AgGaHg2Se4 [I-42m]; GGA-PBEsol; formation energy -0.31 eV per atom
Ru2PtCuAl2 [C2]; GGA-PBEsol; volume 13.5 Å³ per atom